| Compound | System | Theory | Remark | D(0 K) [eV] |
|---|---|---|---|---|
| gas-phase dissociation NbCl4(OtBu)⁺ → NbCl4 + OtBu⁺ (rearranged) | - | ωB97M-V//ωB97X-D3(BJ) | not checked against measurements; the ion is at best metastable | -0.27 |
| gas-phase dissociation GaCpMe2⁻ → GaMe2 + Cp⁻ | - | ωB97M-V//ωB97X-D3(BJ) | not checked against measurements | 1.25 |
| gas-phase dissociation SiCl3(hmds)⁻ → SiCl2(hmds)⁻ + Cl | hmds: bis(trimethylsilyl)amido | ωB97M-V//ωB97X-D3(BJ) | not checked against measurements | 2.66 |
| gas-phase dissociation IrCp(NCMe)⁺ (rearranged) → Ir(NCMe)⁺ + Cp | NCMe: acetonitrile | ωB97M-V//ωB97X-D3(BJ) | not checked against measurements | 4.59 |
| gas-phase dissociation CuF(hfac)⁺ → CuF⁺ + hfac | hfac: hexafluoroacetylacetonato | ωB97M-V//ωB97X-D3(BJ) | not checked against measurements; a ground state's spin is unsure | 3.45 |
| gas-phase dissociation SeCl(OSiMe3)⁺ → Se(OSiMe3)⁺ + Cl | - | ωB97M-V//ωB97X-D3(BJ) | not checked against measurements | 2.51 |
| gas-phase dissociation Hf(GeH3)(NMe2)3⁻ → Hf(NMe2)3⁻ + GeH3 | - | ωB97M-V//ωB97X-D3(BJ) | not checked against measurements; the ion is at best metastable; a dipole-bound anion wouldn't show in this basis | 2.85 |
| gas-phase dissociation TaCl4(Me-amd)⁺ → TaCl3(Me-amd) + Cl⁺ | Me-amd: N,N'-dimethylacetamidinato | ωB97M-V//ωB97X-D3(BJ) | not checked against measurements | 8.50 |
| gas-phase dissociation PMe2(tBu)⁺ → PMe2 + tBu⁺ | - | ωB97M-V//ωB97X-D3(BJ) | not checked against measurements | 1.90 |
| the gas-phase dissociation MgCp(SiMe3)⁻ → MgCp⁻ + SiMe3 | - | ωB97M-V//ωB97X-D3(BJ) | not checked against measurements; the ion is at best metastable | 1.48 |
| gas-phase dissociation Cr(CO)5(SMe2)⁺ → Cr(CO)5⁺ + Me2S | - | ωB97M-V//ωB97X-D3(BJ) | not checked against measurements; far from the other functionals; the double hybrid and the other functionals disagree; a ground state's spin is unsure | 1.91 |
| gas-phase dissociation TeMe(OSiMe3)⁻ → Te(OSiMe3) + CH3⁻ | - | ωB97M-V//ωB97X-D3(BJ) | not checked against measurements | 3.03 |
| gas-phase dissociation Zr(NMe2)3(OSiH3)⁻ → Zr(NMe2)3 + SiH3O⁻ | - | ωB97M-V//ωB97X-D3(BJ) | not checked against measurements; the ion is at best metastable | 2.39 |
| gas-phase dissociation Co(SiH3)(CO)3⁻ (rearranged) → Co(CO)3 + SiH3⁻ | - | ωB97M-V//ωB97X-D3(BJ) | not checked against measurements; unsure, as CCSD(T) disagrees; the double hybrid and the other functionals disagree | 2.60 |
| the gas-phase dissociation ScCl3(PMe3)⁺ → ScCl2(PMe3)⁺ + Cl | - | ωB97M-V//ωB97X-D3(BJ) | not checked against measurements | 2.29 |
| gas-phase dissociation La(SiMe3)Cl2⁻ (rearranged) → La(SiMe3)Cl⁻ + Cl | - | ωB97M-V//ωB97X-D3(BJ) | not checked against measurements | 5.59 |
| loss of NH3 from gas-phase Cr(CO)5(NH3)⁺ to form Cr(CO)5⁺ | - | ωB97M-V//ωB97X-D3(BJ) | not checked against measurements; far from the other functionals; the double hybrid and the other functionals disagree; a ground state's spin is unsure | 1.79 |
| the gas-phase dissociation Ti(tBu)(OMe)3⁺ → Ti(OMe)3 + tBu⁺ | - | ωB97M-V//ωB97X-D3(BJ) | not checked against measurements | 1.49 |
| gas-phase dissociation Ta(NtBu)(NMe2)⁺ → Ta(NtBu) + NMe2⁺ (rearranged) | - | ωB97M-V//ωB97X-D3(BJ) | not checked against measurements | 3.30 |
| gas-phase dissociation NbF5(NMe3)⁻ → NbF5⁻ + NMe3 | - | ωB97M-V//ωB97X-D3(BJ) | not checked against measurements | 0.84 |
| the gas-phase dissociation SiMe(NMe2)2⁺ → SiMe(NMe2) + NMe2⁺ (rearranged) | - | ωB97M-V//ωB97X-D3(BJ) | not checked against measurements | 2.85 |
| gas-phase dissociation NbO(OH)(OiPr)2⁺ → NbO(OiPr)2⁺ + OH | - | ωB97M-V//ωB97X-D3(BJ) | not checked against measurements | 2.67 |
| the gas-phase dissociation Zr(NMe2)3(SMe)⁺ → Zr(NMe2)2(SMe) + NMe2⁺ (rearranged) | - | ωB97M-V//ωB97X-D3(BJ) | not checked against measurements | 2.49 |
| gas-phase dissociation Fe(CO)3(thf)⁻ → Fe(CO)3⁻ + THF | thf: tetrahydrofuran | ωB97M-V//ωB97X-D3(BJ) | not checked against measurements; spin-contaminated; a ground state's spin is unsure | 0.25 |